Computed values

[HSE06+rVV10 on r2SCAN+rVV10 geometries] single Cd atom on freestanding 1H-WSe2 monolayer with one Se vacancy in the top Se layer, where it lands from above, in a periodic sheet of 80 atoms: ε_HOMO relative to E_vac on the atom's side = -4.98 eV, LUMO energy relative to the vacuum level on the atom's side = -3.89 eV
[B3LYP-D4/C-PCM] aqueous cleavage of the Ge-S bond of Ge(OH)3-SGeH3 (a cluster model of sulfur-passivated germanium) by water, 3 further explicit waters, in pure water, associative path (remark: this method missed its lab check): Gibbs free energy rise ΔG (25 °C, between the two barrier-defining points of ωB97M-V) = 95.7 kJ mol⁻¹
[r2SCAN+rVV10] Pca2_1 HfO2 (101) slab in vacuum (8 cation layers), polar axis c, with 2 H2O taken up on each face and 1 × (H⁺ taken off on the positive face and H⁺ added on the negative face) per 36 Å² cell (remark: not checked against measurements): mean cation–O bond length for 3-coordinate O on the positively polarized surface = 2.11 Å, mean Bader charge qB of μ_3-O at the surface on the positive side of the polarization = -1.31 e, mean M–(μ_1-OH) distance on the P+ side = 1.96 Å, average QTAIM charge of OH with 1 cation neighbor at the surface with positive polarization charge = -0.65 e, mean length of the bonds from OH to its 2 coordinating metal ions at the positive polar termination = 2.14 Å, mean net charge from Bader analysis of OH with 2 cation neighbours on the polarisation's positive face = -0.68 e
[ωB97M-V//ωB97X-D3(BJ)] gaseous WCl(OH), name: chloro(hydroxo)tungsten (remark: a ground state's spin is unsure): ΔE_relax (cation, neutral geometry → cation geometry) = -0.07 eV, anion relaxation energy (E_relaxed − E_neutral geometry) = -0.57 eV
[PBEsol on HSE06 geometries] diamond cubic Si [Fd-3m], Mn on Si's site, charge -2, spin 5/2, about Td symmetry: total spin population on the Mn atoms = 3.79 electrons, total spin population on the Si atoms = 1.21 electrons
[r²SCAN] amorphous indium gallium oxide (1:1 In:Ga) with one O replaced by N, at an O site originally bonded to Ga at 1.83 Å, In at 2.11 Å, In at 2.16 Å (remark: a learned potential made the glass; not checked against measurements, and a related check on crystals missed; one site in one model): (-/+) level relative to the valence band maximum = 0.82 eV
[harmonic transition-state theory on r2SCAN+rVV10//rev-vdW-DF2] surface decomposition of CH3CH2CH2* to CH3CH2CH* + H* on the Si termination of NiSi2(111) (remark: the same calculation in rev-vdW-DF2 missed its lab check on barriers): lg(k_fwd/s⁻¹) at 200 °C = -6.1, lg(k_fwd/s⁻¹) at 300 °C = -2.9, lg(k_fwd/s⁻¹) at 400 °C = -0.6, log10(k_rev/s⁻¹) at 300 °C, per site at unit coverages = 5.7
[r²SCAN] Mo (bcc) grain boundary (Σ3, twist, (110) plane) with Cl solute, substituting on the most open Mo site, one solute atom per 0.84 nm² (remark: this method missed its lab check): impurity segregation energy with respect to the substitutional position in bulk Mo (negative = attractive) = -0.22 eV
[rev-vdW-DF2//r2SCAN+rVV10] clean (110) surface of tungsten, reaction [CH3O3S]* + HfCl4 → Cl* + [CH3O3S]HfCl3* at a full inhibitor layer of methanesulfonic acid (bound by MeSO3H → CH3SO3* + ½ H2; 6.1 per nm²), less one molecule per cell,, 1.48 nm² cell (remark: not checked against measurements; an unconfirmed saddle): transition-state energy relative to the separated reactants = -0.29 eV, reaction barrier from the adsorbed state = 0.79 eV
[HSE06 on r2SCAN geometries] a-InGaZnO4 (cooling rate 3 K/ps), In atom (bonded to 6 O; 3.43 Å from the defect) at an O vacancy holding two H (charge 0; as two H on metals; the missing O was bonded to 3 Ga; nearest metals Ga at 1.6 Å, Ga at 2.1 Å, Ga at 2.8 Å, Ga at 2.9 Å and Zn at 3.3 Å) (remark: such values missed their lab check, which had only other elements; a learned potential made the glass; includes a lasting rearrangement of the glass): C_Q(¹¹⁵In) = -167 MHz
[transition-state theory on ωB97M-V//r2SCAN+rVV10] amorphous SiO2 with an areal OH density of 4.1 groups/nm², reaction O-H* + O-Hf(OH)3* → (O)2Hf(OH)2* + H2O (condensation; following O-H* + HfCl4 → O-HfCl3* + HCl and then O-HfCl3* + H2O → O-HfCl2(OH)* + HCl and then O-HfCl2(OH)* + H2O → O-HfCl(OH)2* + HCl and then O-HfCl(OH)2* + H2O → O-Hf(OH)3* + HCl; the grafted Hf is bonded to one O and one OH of the surface), 1.45 nm² cell (remark: not checked against measurements; may be largely strain; one patch of a glass that a learned potential made; the products lie above the transition state): log10 of the rate constant in s⁻¹ at 100 °C = 6.0, log10 of the rate constant in s⁻¹ at 200 °C = 7.3, log10 of the rate constant in s⁻¹ at 300 °C = 8.1, log10 of the rate constant in s⁻¹ at 400 °C = 8.7
[r2SCAN-D4//ωB97X-D3(BJ)] the gas-phase dissociative ionization e⁻ + WCl5(OMe2) → WCl4(OMe2)⁺ + Cl + 2 e⁻ (remark: not checked against measurements): thermodynamic threshold (T = 0 K) = 10.19 eV
[PBEsol on HSE06 geometries] 4H-SiC, Al-vacancy pair (Al_Si–V_C), 4H polytype, charge 0, spin 1/2, on the hexagonal site of C and the quasi-cubic site of Si, about Cs symmetry, nucleus: Si with 3 C at 1.87 to 1.88 Å, with the most spin (remark: the isotropic part lacks core polarization): Fermi-contact hyperfine coupling a for silicon-29 = -281 MHz, axial component b of the ²⁹Si hyperfine tensor (A∥ = a + 2b) = -42.6 MHz
[HSE06 (relaxed in HSE06)] interstitial H in amorphous In-Ga-Zn oxide (In:Ga:Zn = 4:2:3), 168-atom sample no. 2, Fermi level at the conduction band minimum, against ½H2 (remark: a learned potential made the glass; not checked against measurements): ΔEf of the most stable configuration among the sites, q = +1 = -1.36 eV, formation energy at the energetically preferred site for net charge -1, taking only the hydride form for the -1 state = 0.46 eV, lowest formation energy over all sites for a hydroxyl next to two trapped electrons at charge -1 = 0.29 eV
[CCSD(T)//PBE0-D3(BJ)] gas-phase reaction Zr(NMe2)4 + H2S → Zr(NMe2)3(SH) + HNMe2 (remark: not checked against measurements): reaction enthalpy ΔHr at T = 298 K = -44.7 kJ mol⁻¹
[transition-state theory on optB88-vdW//r2SCAN+rVV10] bare Ru(0001), HfCl4 adsorbed on a full inhibitor layer of HCOOH (bound by HCOOH → CHO2* + ½ H2; 7.6 per nm²), less one molecule per cell,, 1.57 nm² cell (remark: not checked against measurements; the inhibitors move aside, over an unknown barrier; with estimated vibrations): Arrhenius activation energy for molecular desorption (250 °C) = 1.69 eV, log10(k_des/s⁻¹) for molecular desorption at 150 °C = -3.2, log10(k_des/s⁻¹) for molecular desorption at 250 °C = 0.7, log10(k_des/s⁻¹) for molecular desorption at 350 °C = 3.3